Q: What does HSE06 hybrid DFT give for the v_O–v_In pair in c-diindium trioxide (charge 0, spin 1/2, on the In site with 6 O at a mean 2.19 Å, about C1 symmetry, nucleus: In with 6 O at 2.13 to 2.24 Å, 4.74 Å from the atom with the most spin) (remark: this charge is never the stable one)?
A: The ¹¹⁵In nuclear quadrupole coupling constant is -88.5 MHz, the asymmetry parameter η is 0.48, the Voronoi spin population of the atom is 0.001 electrons, the integrated s spin density inside the atomic PAW sphere is -0.001 electrons and the d contribution to the site's PAW-sphere spin magnetisation is 0.001 electrons.

Q: What does HSE06 hybrid DFT give for Ga on Zn's site next to Zn on Ga's site in InGaZnO4 (P2/m) (Ga and Zn ordered in rows, charge +1, spin 1/2, about C1 symmetry, nucleus: In with 6 O at 2.15 to 2.21 Å, 4.68 Å from the atom with the most spin)?
A: The ¹¹⁵In nuclear quadrupole coupling constant is 143 MHz, the asymmetry parameter η is 0.71 and the Voronoi spin population of the atom is 0.000 electrons.